Computed values

r²SCAN run on AcSnGe (space group Cmcm), (111) face finished: work function Φ = 3.31 eV
r²SCAN run on W5Ge3 (space group I4/mcm), (112) face finished: work function Φ = 4.28 eV
r2SCAN+rVV10 run on Bi2S (space group P-3m1), (0001) face finished: work function Φ = 5.39 eV
r²SCAN run on Zr4Mn3Fe3Si2 (space group P-6m2), (11-20) surface finished: work function Φ = 4.09 eV
r2SCAN+rVV10 run on KSc12S16 (space group R-3m), (0001) face finished: work function Φ = 3.13 eV
r2SCAN+rVV10 run on Ta3P (space group I-42m), (110) surface finished: work function Φ = 3.78 eV
r²SCAN run on Ti3AlB4N2 (space group P63/mmc), (0001) face finished: work function Φ = 4.29 eV
r²SCAN run on Ca2PtSi3 (space group Fmmm), (010) surface finished: work function Φ = 1.90 eV
r²SCAN run on Sm3Os4Ge13 (space group Pm-3n), (110) surface finished: work function Φ = 4.25 eV
r²SCAN run on Ba4Sr2Hf4Nb4O19 (space group I4/mmm), (001) face finished: work function Φ = 1.14 eV
r²SCAN run on Na5Ta12N20 (space group C2/m), (101) surface finished: work function Φ = 3.11 eV
r²SCAN run on VW (space group Fd-3m), (210) face finished: work function Φ = 4.19 eV